Simulation summary

Task: estimate the r²SCAN result for hexagonal Al3 La1 Zn2 (No. 191).
Answer: permittivity at 633 nm (ε1) -6.9 and permittivity at 633 nm (ε2) 24

Q: What does r2SCAN+U+rVV10 give for rhombohedral Cs1 I8 Mn1 Zn2 (No. 148)?
A: The electrons per atom (filled shells, I 5p) is 5.5 and the band centre from the Fermi level (filled shells, I 5p) is -1.57 eV.